Calculated properties

hexagonal TiSiC2 [P63mc, #186]; DFT (LDA); directionally averaged hole effective mass (harmonic mean): 0.721 m₀
trigonal In4TeSe2S [P3m1, #156]; HSE06@PBE; calculated largest energy gap near the Fermi level: 0.723 eV; calculated energy separation between the highest filled and lowest empty states: 0.723 eV